At the r²SCAN level, Al3C3Ta5Zr in Cm shows a mean distance from Zr to its 3 nearest neighbours of 2.277 Å and a mean distance from Ta to its 3 nearest neighbours of 2.178 Å.

According to HSE06+D3, Br3H3S3TiZr2 in Cm has a mean distance from Zr to its 3 nearest neighbours of 2.040 Å and a mean distance from Ti to its 3 nearest neighbours of 1.923 Å.

According to r²SCAN, Zr5TaAl3C3 in Cm has a mean distance from Zr to its 3 nearest neighbours of 2.298 Å and a mean distance from Ta to its 3 nearest neighbours of 2.160 Å.